{"compound": "KRb3Tl4S4", "space_group": "P3m1", "method": "BEEF-vdW", "energy of formation [eV/atom]": -0.78}